DFT results

crystal	symmetry	case	method	remark	copper-63 isotropic hyperfine parameter [MHz]	b(⁶³Cu) in A∥ = a + 2b [MHz]
α-quartz SiO2	P3221	pair made of an interstitial Cu atom and N incorporated on the O sublattice (Cu(i)–N(O)), charge -1, spin 1/2, about C1 symmetry, nucleus: Cu with 1 N at 1.90 Å, 1 Si at 2.31 Å and 1 O at 2.36 Å, part of the defect and with the most spin	DD-PBE0 on HSE06 geometries	transition-metal guests' couplings missed their lab check; this charge is never the stable one	2393	49.9